Calculations on Ba₂Na₂H₃F₃ (P4̄m2) with GGA-PBEsol yield a V/N of 14.8 Å³ per atom.
With GGA-PBE, we obtain for RuW₂NbO₈ (Cmmm) a density of 8.402 g/cm³, a mean NN distance of 1.993 Å, a cell parameter a of 6.905 Å, a cell parameter along the b axis of 6.968 Å, a lattice parameter c of 5.665 Å and a ⟨dNN⟩ (Ru site, 6-fold coordination) of 2.039 Å.
Calculations on Ni₄ZrCaGe₄ (C2/m) (+1% biaxial strain in the (100) plane) with GGA-PBE yield a theoretical band gap Eg of 0.00 eV.
Calculations on FePt2Ni (Pmmm) with GGA-PBEsol (remark: doubtful: it includes the strain energy of another functional's geometry) yield a formation energy from the elements of -0.16 eV per atom.
Calculations on Nb₃TaSi₃Ge (Pm) (+2.4% uniaxial strain along [001]) with LDA yield a density of electronic states g(E) within roughly 0.2 eV on either side of the Fermi level of 0.447 states/eV per atom.
With PET-OMAD-S (machine-learned potential), we obtain for In₂Zn (I4/mcm) a formation energy from the elements of 0.03 eV per atom.
Calculations on MoHf₂N₃ (P3̄m1) with PET-MAD-S 1.6 (machine-learned potential) (remark: without LO-TO splitting) yield a maximum zone-center phonon frequency (no LO-TO splitting) of 584 1/cm.
With SevenNet-l3i5+D3(BJ) (machine-learned potential), we obtain for NaAgHI (P4mm) a formation energy from the elements of -0.04 eV per atom.
Calculations on WS3 (P4/nmm) with LDA yield a V/N of 27.1 Å³ per atom.
Calculations on SnZnCu₂O₄ (P3̄m1) with MACE-MPA-0 (machine-learned potential) yield a lowest zone-center optical phonon frequency (negative if imaginary) of 41.16 1/cm.
With GGA-PBEsol, we obtain for NbZrN₂ (P4/mmm) (-3% uniaxial strain along [110]) a density of electronic states g(E) within roughly 0.2 eV on either side of the Fermi level of 0.434 states/eV per atom.
Calculations on InGaAl2Se6 (Pm) with MACE-MPA-0 (machine-learned potential) yield a lowest zone-center optical phonon frequency (negative if imaginary) of 27.64 1/cm.
With r2SCAN+D3(BJ), we obtain for W₂SSe₃ (P3m1) a theoretical smallest valence-to-conduction band gap at the same k-point of 1.331 eV.
With SevenNet-l3i5 (machine-learned potential), we obtain for PdRuCu₆N₂ (P4/mmm) (remark: without LO-TO splitting) a maximum zone-center phonon frequency (no LO-TO splitting) of 631 1/cm.
Calculations on W₃TaGeSi₇ (Cm) (+1.5% uniaxial strain along [010]) with GGA-PBE yield a V/N of 14.2 Å³ per atom.
With PET-OMAD-S+D3(BJ) (machine-learned potential), we obtain for Sn₂Hg₃MgSe₈ (C2) a Hill shear modulus of 17.09 GPa, a Hill-averaged Young's modulus of 44.51 GPa, an isotropic Poisson ratio (VRH) of 0.302, a longitudinal sound velocity vl (polycrystalline) of 2.973 km/s, a transverse elastic wave velocity in the polycrystal of 1.582 km/s and an elastic Debye temperature θD of 177.7 K.
With Tersoff (force field), we obtain for Ge₃Si₅ (Cm) (+3% uniaxial strain along [100]) a V/N of 21.3 Å³ per atom.
With MACE-MPA-0 (machine-learned potential), we obtain for AlPt3 (Pm-3m) (on the lattice of MnPt3) a bulk modulus K of 227 GPa.
Calculations on AuLi₂Mg₃ (P3̄m1) (+1.5% biaxial strain in the (10-10) plane) with GGA-PBEsol yield a lattice parameter c of 5.820 Å, a density of 4.299 g/cm³, a mean NN distance of 2.798 Å, a shortest Li–X distance (X in the first shell) of 2.770 Å, a longest Li bond length in the first coordination shell of 3.458 Å and an out-of-plane strain normal to (101̄0) of -0.707 %.
Calculations on hexagonal GaN with LDA yield a Hill shear modulus of 113.2 GPa, a Hill-averaged Young's modulus of 286.4 GPa, a C11 of 366.5 GPa, a C12 of 138.4 GPa and a C13 of 101.0 GPa. In experiments on it, the shear modulus is 121 GPa (wurtzite, single crystal, indentation), the Young's modulus is 308 GPa (single crystal), the C11 is 374 GPa (wurtzite), the C12 is 145 GPa (298 K) and the C13 is 106 GPa (wurtzite).
With r²SCAN, we obtain for Nb₃TiO₈ (Immm) a V/N of 11.5 Å³ per atom.
Calculations on SnSi₃C₄ (P3m1) (+3% biaxial strain in the (0001) plane, other dimensions held) with GGA-PBEsol yield a theoretical band gap Eg of 1.25 eV.
Calculations on NaTiNBr (R3m) (-1% biaxial strain in the (11-20) plane) with GGA-PBEsol yield a cell parameter a of 3.284 Å, a lattice parameter c of 19.84 Å, a density of 4.397 g/cm³, a mean NN distance of 2.335 Å, a shortest Na–X distance (X in the first shell) of 2.539 Å and a longest Na bond length in the first coordination shell of 2.558 Å.
Calculations on CoCu (P3m1) (-1.5% biaxial strain in the (0001) plane) with optB88-vdW yield a magnetic moment per atom of 0.76 μB/atom.
With GGA-PBEsol, we obtain for ZnHgTe₂ (R3m) a Hill shear modulus of 17.72 GPa, a Hill-averaged Young's modulus of 46.99 GPa, a C11 of 71.10 GPa, a C12 of 32.18 GPa, a C13 of 29.69 GPa and a C33 of 80.84 GPa.
With r2SCAN+rVV10, we obtain for Cd₃ZnO₄ (P4̄3m) (-1% biaxial strain in the (001) plane) an elastic strain energy of 0.454 meV/atom and a mean biaxial stress (tension positive) of -0.487 GPa.
Calculations on ZnCd₂NiMg₂ (F222) with r²SCAN yield a longest Cd bond length in the first coordination shell of 3.502 Å.
Calculations on Ga₃PAs₂ (P3m1) (+1.5% biaxial strain in the (0001) plane) with GFN1-xTB (tight binding) yield an elastic strain energy of 4.010 meV/atom and a mean biaxial stress (tension positive) of 1.799 GPa.
Calculations on FeB-type TiSi (-3.6% uniaxial strain along [100], other dimensions held) with LDA yield a density of electronic states g(E) within roughly 0.2 eV on either side of the Fermi level of 0.285 states/eV per atom, an elastic strain energy of 15.52 meV/atom and a uniaxial normal stress (compression negative) of -9.647 GPa.
Calculations on Ti₂SrBaO₆ (Fm3̄m) (+1.5% uniaxial strain along [111]) with GGA-PBEsol (remark: doubtful) yield a reciprocal of the direction-averaged inverse hole effective mass of 1.137 m₀.
With GGA-PBEsol, we obtain for β-quartz SiO₂ (remark: doubtful: it includes the strain energy of another functional's geometry) an energy per atom referenced to the P1 structure of -28.61 meV/atom.
Calculations on half-Heusler NiYSb with LDA yield an isotropic Poisson ratio (VRH) of 0.249, a longitudinal sound velocity vl (polycrystalline) of 5.146 km/s, a transverse elastic wave velocity in the polycrystal of 2.976 km/s and an elastic Debye temperature θD of 363.2 K.